First-principles data

Crystal & Space group & Case & Method & Remark & Result \\
\hline
Si & - & molybdenum interstitial & HSE06 & - & zero-phonon line (ZPL) for electron capture at q = +1 0.78 eV; Franck-Condon shift dFC for capture of an electron by a center of charge +1 0.09 eV; average vibrational quantum for electron capture by a centre of charge +1 37 meV; emission peak energy for radiative electron capture in charge state +1 0.69 eV; spectral width of the emission at T = 300 K (e⁻ capture, initial q = +1) 0.17 eV \\
orthorhombic Al₄SnO₇ & Pmn2₁ & vanadium substitutional on aluminum, site 4b at 0.24 0.67 0.01 & r2SCAN with HSE06 band edges & - & zero-phonon line (ZPL) for electron capture at q = +1 2.72 eV; Franck-Condon shift dFC for capture of an electron by a center of charge +1 1.65 eV; average vibrational quantum for electron capture by a centre of charge +1 64 meV; classical activation energy for non-radiative electron capture by a centre of charge +1 0.17 eV; emission peak energy for radiative electron capture in charge state +1 1.06 eV; spectral width of the emission at T = 300 K (e⁻ capture, initial q = +1) 0.83 eV \\
GaN & - & arsenic substitutional on nitrogen & HSE06 & further charges may be stable & zero-phonon line (ZPL) for electron capture at q = +1 2.70 eV; Franck-Condon shift dFC for capture of an electron by a center of charge +1 0.53 eV; average vibrational quantum for electron capture by a centre of charge +1 59 meV; emission peak energy for radiative electron capture in charge state +1 2.17 eV; spectral width of the emission at T = 300 K (e⁻ capture, initial q = +1) 0.46 eV \\
AlTaO4 & I41md & W on Ta's site & r2SCAN with HSE06 band edges & - & zero-phonon line for hole capture in charge state 0 2.93 eV; relaxation energy for hole capture in charge state 0 1.03 eV; average phonon energy for hole capture in charge state 0 81 meV; peak emission energy Eem for hole capture at charge 0 (if radiative) 1.90 eV; emission FWHM at 300 K for hole capture in charge state 0 0.71 eV \\
spurrite (Ca₅Si₂O₈(CO₃)) & - & oxygen vacancy defect, site 4e at 0.03 0.15 0.62 & r2SCAN with HSE06 band edges & further charges may be stable & zero-phonon line for hole capture in charge state +1 3.27 eV \\
cubic perovskite BaZrO₃ & - & niobium substitutional on zirconium & r2SCAN with HSE06 band edges & further charges may be stable & zero-phonon line for hole capture in charge state 0 3.83 eV; relaxation energy for hole capture in charge state 0 0.92 eV; average phonon energy for hole capture in charge state 0 82 meV; lower bound to the Huang-Rhys S factor for hole capture at a centre in charge state 0 11.3; classical energy barrier for hole capture by multiphonon emission at charge 0 2.29 eV; peak emission energy Eem for hole capture at charge 0 (if radiative) 2.91 eV \\
orthorhombic Hf₃O₃N₂ & Cmcm & niobium substitutional on hafnium, site 8f at 0 0.14 0.56 & r2SCAN with HSE06 band edges & further charges may be stable & zero-phonon line for hole capture in charge state 0 3.19 eV; relaxation energy for hole capture in charge state 0 0.79 eV; average phonon energy for hole capture in charge state 0 76 meV; lower bound to the Huang-Rhys S factor for hole capture at a centre in charge state 0 10.4; classical energy barrier for hole capture by multiphonon emission at charge 0 1.81 eV; peak emission energy Eem for hole capture at charge 0 (if radiative) 2.40 eV \\
BaAl2Ge2O8 & C2/c & Ge on Al's site, site 8f at 0.08 0.13 0.53 & r2SCAN with HSE06 band edges & - & zero-phonon line for hole capture in charge state -1 4.49 eV; relaxation energy for hole capture in charge state -1 1.88 eV; average phonon energy for hole capture in charge state -1 46 meV; lower bound to the Huang-Rhys S factor for hole capture at a centre in charge state -1 40.5; classical energy barrier for hole capture by multiphonon emission at charge -1 0.91 eV; peak emission energy Eem for hole capture at charge -1 (if radiative) 2.61 eV \\
tetragonal perovskite PbTiO₃ & - & native titanium interstitial & DD-RSH-CAM & - & zero-phonon line (ZPL) for electron capture at q = +4 2.23 eV; Franck-Condon shift dFC for capture of an electron by a center of charge +4 1.34 eV; average vibrational quantum for electron capture by a centre of charge +4 49 meV; classical activation energy for non-radiative electron capture by a centre of charge +4 0.15 eV; emission peak energy for radiative electron capture in charge state +4 0.89 eV \\
Bi25GaO39 & P1 & Pb on Bi's site, site 1a at 0.25 0.07 0.58 & r2SCAN with HSE06 band edges & further charges may be stable & zero-phonon line (ZPL) for electron capture at q = 0 2.80 eV \\
zircon LuVO₄ & - & oxygen vacancy defect & r2SCAN with HSE06 band edges & further charges may be stable & zero-phonon line for hole capture in charge state +1 3.28 eV; relaxation energy for hole capture in charge state +1 2.51 eV \\
monoclinic SrGa₂Ge₂O₈ & P2₁/c & cobalt substitutional on gallium, site 4e at 0.43 0.08 0.73 & r2SCAN with HSE06 band edges & further charges may be stable & zero-phonon line (ZPL) for electron capture at q = +1 3.47 eV; Franck-Condon shift dFC for capture of an electron by a center of charge +1 0.89 eV; average vibrational quantum for electron capture by a centre of charge +1 79 meV; emission peak energy for radiative electron capture in charge state +1 2.58 eV; spectral width of the emission at T = 300 K (e⁻ capture, initial q = +1) 0.66 eV \\
β-TaON & P2₁/c & nickel substitutional on tantalum & r2SCAN with HSE06 band edges & further charges may be stable & zero-phonon line (ZPL) for electron capture at q = +2 1.75 eV; Franck-Condon shift dFC for capture of an electron by a center of charge +2 0.50 eV; average vibrational quantum for electron capture by a centre of charge +2 78 meV; emission peak energy for radiative electron capture in charge state +2 1.25 eV; spectral width of the emission at T = 300 K (e⁻ capture, initial q = +2) 0.49 eV \\
trigonal La₂O₂Se & P3̄m1 & vanadium substitutional on lanthanum & r2SCAN with HSE06 band edges & - & zero-phonon line for hole capture in charge state 0 1.72 eV; relaxation energy for hole capture in charge state 0 0.98 eV; average phonon energy for hole capture in charge state 0 55 meV; lower bound to the Huang-Rhys S factor for hole capture at a centre in charge state 0 18.0; classical energy barrier for hole capture by multiphonon emission at charge 0 0.14 eV; peak emission energy Eem for hole capture at charge 0 (if radiative) 0.74 eV \\
Sr3B6O11F2 & P21 & O on F's site, site 2a at 0.34 0.44 0.9 & r2SCAN with HSE06 band edges & - & zero-phonon line (ZPL) for electron capture at q = 0 5.15 eV; Franck-Condon shift dFC for capture of an electron by a center of charge 0 2.23 eV; emission peak energy for radiative electron capture in charge state 0 2.92 eV \\
beta-La₂WO₆ & P2₁2₁2₁ & tungsten-on-lanthanum antisite defect, site 4a at 0.07 0.08 0.92 & r2SCAN with HSE06 band edges & further charges may be stable & zero-phonon line for hole capture in charge state +1 3.54 eV; relaxation energy for hole capture in charge state +1 0.86 eV; average phonon energy for hole capture in charge state +1 70 meV; peak emission energy Eem for hole capture at charge +1 (if radiative) 2.68 eV; emission FWHM at 300 K for hole capture in charge state +1 0.62 eV \\
orthorhombic Ba₂SiO₄ & - & carbon substitutional on oxygen, site 4c at 0.49 0.25 0.58 & r2SCAN with HSE06 band edges & - & zero-phonon line (ZPL) for electron capture at q = +1 3.66 eV \\
zinc-blende BP & F-43m & P on B's site & HSE06 & further charges may be stable & zero-phonon line for hole capture in charge state +1 1.11 eV; relaxation energy for hole capture in charge state +1 0.17 eV; average phonon energy for hole capture in charge state +1 58 meV; peak emission energy Eem for hole capture at charge +1 (if radiative) 0.93 eV; emission FWHM at 300 K for hole capture in charge state +1 0.26 eV \\
K2ZrGe2O7 & C2/c & Nb on Zr's site & r2SCAN with HSE06 band edges & - & zero-phonon line for hole capture in charge state 0 4.34 eV; relaxation energy for hole capture in charge state 0 0.96 eV; average phonon energy for hole capture in charge state 0 84 meV; lower bound to the Huang-Rhys S factor for hole capture at a centre in charge state 0 11.4; classical energy barrier for hole capture by multiphonon emission at charge 0 2.96 eV; peak emission energy Eem for hole capture at charge 0 (if radiative) 3.37 eV \\
orthorhombic MgTa₂O₆ & Pbcn & tungsten substitutional on tantalum & r2SCAN with HSE06 band edges & - & zero-phonon line for hole capture in charge state 0 4.02 eV; relaxation energy for hole capture in charge state 0 1.00 eV; average phonon energy for hole capture in charge state 0 81 meV; lower bound to the Huang-Rhys S factor for hole capture at a centre in charge state 0 12.4; classical energy barrier for hole capture by multiphonon emission at charge 0 2.27 eV; peak emission energy Eem for hole capture at charge 0 (if radiative) 3.02 eV \\
scheelite-type BaMoO₄ & I4₁/a & native barium interstitial & r2SCAN with HSE06 band edges & further charges may be stable & zero-phonon line for hole capture in charge state +1 4.07 eV; relaxation energy for hole capture in charge state +1 1.51 eV; peak emission energy Eem for hole capture at charge +1 (if radiative) 2.56 eV; emission FWHM at 300 K for hole capture in charge state +1 0.77 eV \\
tetragonal YBi(PO₄)₂ & I4̄m2 & vanadium substitutional on yttrium & r2SCAN with HSE06 band edges & further charges may be stable & zero-phonon line (ZPL) for electron capture at q = 0 3.26 eV; Franck-Condon shift dFC for capture of an electron by a center of charge 0 1.35 eV; average vibrational quantum for electron capture by a centre of charge 0 63 meV; Huang–Rhys factor (lower bound) for electron capture in the 0 charge state 21.4; classical activation energy for non-radiative electron capture by a centre of charge 0 0.67 eV; emission peak energy for radiative electron capture in charge state 0 1.91 eV \\
tetragonal SrHfO₃ & I4/mcm & niobium substitutional on hafnium & r2SCAN with HSE06 band edges & further charges may be stable; The perfect crystal gains by a distortion that a defect or a carrier set off in another calculation, so it is probably unstable at 0 K, and these numbers are for the undistorted form & zero-phonon line for hole capture in charge state 0 4.48 eV; relaxation energy for hole capture in charge state 0 1.01 eV; average phonon energy for hole capture in charge state 0 85 meV; lower bound to the Huang-Rhys S factor for hole capture at a centre in charge state 0 11.9; classical energy barrier for hole capture by multiphonon emission at charge 0 2.99 eV; peak emission energy Eem for hole capture at charge 0 (if radiative) 3.47 eV \\
triclinic BaY₂Si₂O₇F₂ & P1̄ & lanthanum substitutional on barium & r2SCAN with HSE06 band edges & - & zero-phonon line for hole capture in charge state 0 5.55 eV; relaxation energy for hole capture in charge state 0 1.29 eV; average phonon energy for hole capture in charge state 0 54 meV; peak emission energy Eem for hole capture at charge 0 (if radiative) 4.26 eV; emission FWHM at 300 K for hole capture in charge state 0 0.71 eV \\